Computed values

| Crystal | Symmetry | System | Functional | Remark | Result |
|---|---|---|---|---|---|
| fcc Cu(001) / bcc W(001) junction | - | bottom-to-top order, 8:5 surface-cell match, maximum strain 0.5%, 18° twist between close-packed rows of successive crystals | PBEsol + SOC + Landauer transport | the same calculation in r2SCAN missed its lab check; an idealized interface | specific resistance 1.37 fΩ m²; mean electron reflection probability (incident from the lower Cu) 63.1 %; mean electron reflection probability (incident from the upper W) 49.4 %; Landauer conductance per area 0.4108 ×10¹⁵ S/m² |
| B3 aluminium antimonide | - | Si interstitial defect | G0W0@r2SCAN + r2SCAN+rVV10 relaxation energies | a lower state may be missing; spin-orbit coupling matters here, and is left out; a charge may not be stable; not converged with the cell's size; not checked against measurements | transition level above valence band (0/-2) 1.58 eV |
| gas-phase dissociative electron attachment e⁻ + InCl2(NMe2) → InCl(NMe2) + Cl⁻ | - | - | ωB97M-V//ωB97X-D3(BJ) | not checked against measurements | thermochemical threshold energy at 0 K 0.15 eV |
| bare (110) face of molybdenum | - | reaction Mo(PhEt)2 → C16H19Mo* + H* (by C-H scission; Mo(PhEt)2 = bis(ethylbenzene)molybdenum) at a full inhibitor layer of pyridine (bound by pyridine → C5H4N* + ½ H2; 4.6 per nm²), 1.54 nm² surface unit cell | optB88-vdW//r2SCAN+rVV10 | not checked against measurements; a structure isn't fully relaxed | transition-state energy (relative to the separated reactants) 1.14 eV; shift of the transition-state energy by the inhibitor (inhibited less uninhibited surface, each at its best site) 4.00 eV; reaction energy (from the separated reactants to the adsorbed products) 0.56 eV |
| aqueous oxidation of the Si-C bond of Si(OH)3-CH2SiH3 (a cluster model of SiC or SiCO) by HO2⁻ | - | stepwise oxidation mechanism, 3 additional explicit waters, etchant concentration 1 mol/L | ωB97M-V/SMD//B3LYP-D4 | this method missed its lab check; probably too high, as this functional overestimates saddles with a long O-O bond | electronic energy of the second transition state relative to the separated reactants (C-O forms, Si-C breaks, O-O breaks and H transfer) 47.1 kJ/mol |
| β-Si3N4(0001) with 6.0 NH2 and 6.0 NH per nm² | - | reaction N-Hf(C5H5)(NMe2)2* + N2H4 → N-Hf(C5H5)(NMe2)(NHNH2)* + HNMe2 (co-reactant's ligand exchange; following N-H* + HfCp(NMe2)3 → N-Hf(C5H5)(NMe2)2* + HNMe2; the grafted Hf is bonded to one NH of the surface), 1.50 nm² cell | transition-state theory on r2SCAN+rVV10 | this method missed its lab check on barriers | log10 of the rate constant of crossing the barrier in s⁻¹ (from the adsorbed state, 300 °C) 5.2; log10 of the rate constant of crossing the barrier in s⁻¹ (from the adsorbed state, 400 °C) 6.3 |
| an O vacancy near the interface of amorphous Al2O3 on amorphous InGa3Zn2O8 | - | 5.0 Å into the amorphous InGa3Zn2O8 from interface 2, at a site bonded to 2 Ga + 2 Zn | TASK | one site in one model; a metastable level in HSE06; the glass itself may hold the carrier; not converged with the cell's size; a lower structure may be missing; the same calculation in HSE06 missed its lab check | transition level above valence band of amorphous InGa3Zn2O8 (+2/+1) 2.26 eV |
| pyridine adsorbed on bare bixbyite In2O3(111) | - | coverage 0.56 × 10¹⁴ cm⁻², molecular state | r2SCAN+rVV10 | - | shortest bond from adsorbate N to surface In 2.41 Å; largest change in C-N bond length on adsorption 0.012 Å |
| gas-phase dissociation SiI(NMe2)2⁺ → Si(NMe2)2⁺ + I | - | - | ωB97M-V//ωB97X-D3(BJ) | not checked against measurements | dissociation energy at 0 K 3.20 eV |
| Mg on In's site with added H near the interface of amorphous Al2O3 on amorphous In3GaZn2O8 | - | 2.4 Å into the amorphous In3GaZn2O8 from interface 1 | HSE06 | one site in one model; not checked against measurements | binding energy (positive if bound) relative to a free H atom (charge 0 before and after) 5.24 eV; binding energy (positive if bound) relative to a free H atom (Fermi level at the CBM of amorphous In3GaZn2O8) 3.91 eV |
| oxygen interstitial (O_i) in amorphous InGaZnO₄ | - | at a site where it rests at charge 0 as a peroxide ion, with O bonded to Ga at 2.05 Å, and O bonded to In at 2.15 Å, In at 2.21 Å, In at 2.65 Å | HISS | a learned potential made the glass; not checked against measurements, and a related check on crystals missed; one site in one model | transition level below conduction band (0/-2) 1.22 eV; transition level above valence band (0/-2) 2.21 eV |
| indium zinc oxide (amorphous, 1 In per 3 Zn) | - | Zn atom (neighbours O at 1.94, 1.96 and 1.97 Å; H at 1.74 Å; nearest metal Zn at 3.03 Å; 1.74 Å from the defect) at an O vacancy holding one H (charge +1; as H on metal; the missing O was bonded to 1 In and 3 Zn; nearest metals Zn at 1.9 Å, In at 2.1 Å, Zn at 2.3 Å, Zn at 2.8 Å and Zn at 3.2 Å) | HSE06 on r2SCAN geometries | such values missed their lab check; a learned potential made the glass | quadrupole coupling C_Q of ⁶⁷Zn 23.2 MHz; field-gradient asymmetry η 0.53 |
| SiH₂Cl₂ + BH₃ → SiH₃Cl + BH₂Cl (gas-phase ligand exchange) | - | - | ωB97M-V//ωB97X-D3(BJ) | not checked against measurements | reaction enthalpy at 298 K -4.3 kJ/mol; Gibbs energy of reaction at 100 °C and 1 bar -8.0 kJ/mol; Gibbs energy of reaction at 200 °C and 1 bar -8.9 kJ/mol; Gibbs energy of reaction at 300 °C and 1 bar -9.7 kJ/mol; Gibbs energy of reaction at 400 °C and 1 bar -10.5 kJ/mol |
| dissociation of adsorbed Al(CH₃)BrCl into Al(CH₃)Br* and Cl* on Al-terminated Al₃Ta(110) | - | - | harmonic transition-state theory on rev-vdW-DF2 | this method missed its lab check on barriers; no saddle was found on the path | log10 of the forward rate constant in s⁻¹ (200 °C) 8.6; log10 of the forward rate constant in s⁻¹ (300 °C) 9.6; log10 of the forward rate constant in s⁻¹ (400 °C) 10.2; log10 of the reaction probability per collision from the gas (300 °C) 0.0 |
| gaseous RuI2(CO)4⁺ | - | doublet, rearranged, cation of: tetracarbonyldiiodoruthenium | ωB97X-D3(BJ) | - | Hirshfeld charge on the Ru atom 0.28 e; Hirshfeld charge on each I atom 0.11 e; Hirshfeld spin population on the Ru atom 0.02; Hirshfeld spin population on each I atom 0.49 |
| bare (110) face of tungsten | - | reaction Si(nBu)(OH)3 → C4H11O3Si* + H* (by C-H scission; Si(nBu)(OH)3 = butyltrihydroxysilane), 1.13 nm² surface unit cell | RPBE//r2SCAN+rVV10 | r2SCAN+rVV10 missed its lab check on barriers; crowded by its periodic images; the adsorbed molecule has a nearly broken bond | activation barrier (from the adsorbed state) 0.86 eV |
| GaBr₃⁻/GaBr₃(py) DEA channel (gas phase, intact pyridine as the neutral fragment) | - | py: pyridine | PBE0-D3(BJ)//ωB97X-D3(BJ) | not checked against measurements | thermochemical threshold energy at 0 K -0.65 eV |
| a-Al₂O₃ (7.2 OH/nm²) | - | F atom (bonded to Mo, and to Al of the surface) of intact adsorbed MoF6, adsorbed at an areal density of 0.90/nm² | r2SCAN+rVV10 | one small patch, and a learned potential made the glass; the surface is metastable, as it has a lower form; includes a rearrangement of the slab; at best metastable, as a reacted form is lower; a bond of the surface opens | bond length F-Mo 2.12 Å; bond length F-Al (to the surface) 1.83 Å; height above the adsorbate-free surface's top heavy atom -0.6 Å |
| nickel monosilicide | Pnma | 0.2 at.% Si-rich | PBEsol + transition-state theory with r2SCAN vibrations | the same calculation in r2SCAN missed its lab check on diffusion in compounds; a lower path may exist | Arrhenius activation energy at 300 °C of the net-transport (not tracer) diffusivity of Si (along b) 1.93 eV; log10 of the net-transport (not tracer) diffusivity of Si in cm²/s at 100 °C (along b) -31.7; log10 of the net-transport (not tracer) diffusivity of Si in cm²/s at 300 °C (along b) -22.4; log10 of the net-transport (not tracer) diffusivity of Si in cm²/s at 400 °C (along b) -19.9 |
| lone iridium adatom at a B step on Ir(111) whose edge has nickel in every second site | - | - | RPBE | the same calculation in r2SCAN+rVV10 missed its lab check on metal adatoms; the adatom is metastable, as it's lower once it enters or rearranges the surface; the added element's arrangement is assumed | adsorption energy at the step's foot, from the free atom (negative if bound) -5.543 eV |
| the reaction SiH3N(CH3)2* → SiH2N(CH3)2* + H* on Ni-terminated δ-Ni2Si(100) (axes b < a < c) precovered with 1.3 iPr-amd per nm² | - | 1.57 nm² cell, iPr-amd: N,N'-diisopropylacetamidinate | optB88-vdW//rev-vdW-DF2 | the same calculation in rev-vdW-DF2 missed its lab check on clean surfaces' barriers; the surface itself rearranges; the layer rearranges into a higher form than its reference, and a lower one may exist | activation barrier from the adsorbed reactant 0.33 eV |
| gas-phase oxidative-addition pathway from CuCl + SiH₂Cl₂ to CuH(SiHCl₂)Cl | - | - | transition-state theory with Eckart tunneling on CCSD(T)//ωB97X-D3(BJ) | the same calculation in ωB97M-V missed its lab check on rates; part of the path wasn't followed, so the barrier may be higher; needs a change of spin, so may be far slower; may be far slower at low pressure; a path in another spin may be far faster; its basis overbinds saddles with such heavy atoms, so the barrier is probably too low | log10 of the rate constant in cm³ molecule⁻¹ s⁻¹ (100 °C, triplet path, high-pressure limit) -50.4; log10 of the rate constant in cm³ molecule⁻¹ s⁻¹ (200 °C, triplet path, high-pressure limit) -42.6; log10 of the rate constant in cm³ molecule⁻¹ s⁻¹ (300 °C, triplet path, high-pressure limit) -37.4; log10 of the rate constant in cm³ molecule⁻¹ s⁻¹ (400 °C, triplet path, high-pressure limit) -33.8 |
| low-cristobalite SiO₂ (101) facet terminated by single silanols at 4.9/nm² | - | C atom (in C6H17N2OZr; bonded to 3 H and N; C-N 1.45 Å) of the adsorbed product of the step O-Zr(NEtMe)3* + H2O → O-Zr(NEtMe)2(OH)* + HNEtMe (earlier: Zr(NEtMe)4 binds at O-H and loses NEtMe as HNEtMe), adsorbed at an areal density of 0.61/nm² | r2SCAN+rVV10 | the product may have lower forms | bond length C-H 1.10 Å; height above the adsorbate-free surface's top heavy atom 3.2 Å |
| Al_In-H complex near the a-HfO₂/a-In₂O₃ interface | - | at a depth of 0.3 Å in amorphous In₂O₃ from interface 1 | HSE06 | one site in one model | net spin moment (charge state +1) 0.00 μB |
| amorphous In-Ga-Zn-O (In:Ga:Zn = 3:1:1) | - | H atom (neighbours In at 1.85 Å (which has 4 O), In at 2.04 Å (4 O); nearest O at 2.68 and 2.85 Å) at an O vacancy holding one H (charge +1; as H on metal; the missing O was bonded to 2 In and 1 Zn; nearest metals In at 1.9 Å, In at 2.2 Å, Zn at 3.0 Å, Ga at 3.2 Å and In at 3.7 Å) | r2SCAN | such values missed their lab check, which had only other elements; a learned potential made the glass; includes a lasting rearrangement of the glass | quadrupole coupling C_Q of ²H 0.061 MHz; field-gradient asymmetry η 0.08 |
| Σ13 (111) twist grain boundary in fcc Cu | - | - | RPBE | not checked against measurements | work of separation 1.91 J/m² |
| anatase TiO2 | I41/amd | Si on Ti's site next to a vacancy of Ti, in the lowest form on its migration path | PBEsol | a rival form or path lies close; not checked against measurements | lowest principal value of the elastic dipole (positive if it expands the crystal) (charge -4, Fermi level at the valence band top) -10.5 eV; middle principal value of the elastic dipole (positive if it expands the crystal) (charge -4, Fermi level at the valence band top) 3.1 eV; highest principal value of the elastic dipole (positive if it expands the crystal) (charge -4, Fermi level at the valence band top) 5.6 eV |
| zinc-blende ZnSe | F-43m | - | HSE06 (partly with r2SCAN force constants) + Boltzmann transport (3- and 4-phonon and isotope scattering) | only informally compared with measurements | lattice thermal conductivity at 300 K (free paths limited by boundaries to 20 nm) 4.19 W/(m K); lattice thermal conductivity at 300 K (free paths limited by boundaries to 100 nm) 8.46 W/(m K); lattice thermal conductivity at 300 K (free paths limited by boundaries to 1000 nm) 14.0 W/(m K) |
| atomic F adsorbed on bare AlN(10-10) | - | coverage 1.08 per nm² | ωB97M-V//r2SCAN+rVV10 | not checked against measurements | adsorption energy (negative if bound) -4.57 eV; adsorption energy (against half a free F2 molecule) -3.76 eV |
| Zn_Mo in free-standing monolayer 2H-MoSe₂ | - | - | HSE06 | such values missed their lab check | transition level above valence band (+1/0) 0.12 eV; transition level below conduction band (+1/0) 1.86 eV; transition level relative to the vacuum level (+1/0) -5.61 eV; transition level above valence band (0/-1) 0.88 eV; transition level below conduction band (0/-1) 1.09 eV; transition level relative to the vacuum level (0/-1) -4.84 eV |
| substitutional Cl at the Co site 0.7 Å below the Si-terminated CoSi₂(111) surface | - | - | rev-vdW-DF2 | metastable, as the impurity lies over 1 eV lower away from the site | height of Cl above the clean surface's top atoms -0.27 Å; displacement of Cl from the lattice site 0.41 Å; distance from Cl to the nearest Si 2.58 Å; Bader charge of Cl -0.67 e; largest displacement of a host atom 0.95 Å |
| HfN | Fm-3m | Mo on Hf's site, rich limits set by the pure elements or spontaneous vacancies, ignoring other compounds | RPBE on r2SCAN geometries | not checked against measurements | solution energy (Hf-rich, Mo from bulk Mo) 2.24 eV; solution energy (N-rich, Mo from bulk Mo) 1.47 eV |